monoclinic ordered Cd0.75Zn0.25Te (No. 8), ε_biax = -3% in the (001) plane
functional: DFT (r2SCAN)
cell length a: 16.39 angstrom
lattice parameter b: 4.411 angstrom
c lattice constant: 7.999 angstrom
crystallographic density Dx: 5.824 g/cm^3
mean nearest-neighbour (NN) spacing: 2.723 angstrom
distance from cadmium to the closest atom in its first coordination shell: 2.784 angstrom